With PBEsol, we obtain for the (11-20) surface of PbZnS2 in R3m (3.9 Å film) an ionization potential of 5.31 eV.